Computed values

| formula | symmetry | system | functional | result |
|---|---|---|---|---|
| TlGeAsO6 | P2/m, #10 | - | r2SCAN+rVV10 | density 7.52 g/cm³; energy above competing phases 6 meV/atom; cohesive energy 4.36 eV/atom |
| Ca3HfSi2O9 | P2_1/c, #14 | - | DFT (r2SCAN) | formation energy -3.42 eV per atom |
| Zr8Ti15GeO47 | P1, #1 | - | DFT (r2SCAN) | volume 10.7 Å³ per atom |
| Sc2Ga4O9 | C2/m, #12 | - | DFT (r2SCAN) | bulk modulus 166 GPa |
| MgBeS2 | I-42d, #122 | - | r2SCANh | computed least direct gap 4.23 eV; density 2.24 g/cm³; energy above competing phases 65 meV/atom |
| CaSiF6 | R-3, #148 | - | PBE0 | volume 15.1 Å³ per atom |
| SnCl4 (21-2) surface | P2_1/c, #14 | - | r2SCAN+rVV10 | surface energy 0.11 J/m² |
| FeCoSi2 | P2_1, #4 | - | DFT (r2SCAN) | largest atomic moment 0.74 μB; magnetisation 0.28 T; size of the spin polarisation at Fermi level 43 %; lead of parallel spins over the best other order 24 meV per magnetic atom |
| CuAl31As31I | R3m, #160 | compare: mixture | DFT (LDA) | volume in LDA 22.41 Å³ per atom; formation energy in LDA -0.440 eV per atom |
| ordered Ga1.5Al0.5O3 | P-1, #2 | - | DFT (r2SCAN) | formation energy -2.39 eV per atom |
| RaRhAl4 | Cmcm, #63 | - | DFT (r2SCAN) | volume 22.4 Å³ per atom |
| Ir9HgGa8 | P4/nmm, #129 | - | DFT (r2SCAN) | magnetic moment 0.00 μB per atom |
| NiCoO2 | R-3m, #166 | - | DFT (r2SCAN) | overpotential of oxygen evolution 0.40 V; free energy of the step from OH to O 1.38 eV; free energy of adsorbed OH 0.88 eV |
| GaAsO4 | Cmcm, #63 | - | r2SCAN+rVV10 | electrons' distance to the next band at their edge 2.81 eV; holes' least distance to the next band, among the states near their edge 0.19 eV; hole mass in the lightest direction 0.84 mₑ; hole mass in the heaviest direction 9.67 mₑ; distance from the holes' edge to the other spin's 0.00 eV; holes' distance to the next band at their edge 0.58 eV |
| WFeSi (110) surface | F-43m, #216 | no spin | DFT (r2SCAN) | work function 4.67 eV |
| EuB2O4 | C2/c | - | DFT (r2SCAN) | computed band gap 1.13 eV |